DFT results

formula & symmetry & functional & average Bader volume per V atom [Å³] & average Bader volume per Mn atom [Å³] \\
\hline
orthorhombic V13Mn3 & Amm2 & r²SCAN & 12.5 & 14.8 \\